When a Zn atom (bonded to 4 O; 3.62 Å from the defect) at an O vacancy holding one H (charge -1; as H on metal; the missing O was bonded to 2 Ga and 1 Zn; nearest metals Ga at 1.8 Å, Zn at 2.0 Å, Ga at 2.8 Å, Zn at 3.1 Å and Zn at 3.6 Å) in amorphous InGaZnO4 of low density (5.24 g/cm³) is calculated with HSE06 on r2SCAN geometries (remark: such values missed their lab check; a learned potential made the glass; it may ionize in a larger cell; metals trap two of the electrons, and in HSE06 such forms are almost never as stable as charge +1), the ⁶⁷Zn quadrupole coupling C_Q (eQV_zz/h) is 31.2 MHz.